Computed values

rhombohedral Sn5C4O (R-3m) by hybrid DFT (HSE06) => formation enthalpy 0.93 eV atom⁻¹